Calculated properties

With PBE, we obtain for Ca2Mg2CdO5 (Immm) (remark: doubtful: it includes the strain energy of another functional's geometry) a ΔE_mix vs. Immm Mg₄CdO₅ and Immm Ca₄CdO₅ of 36.37 meV atom⁻¹.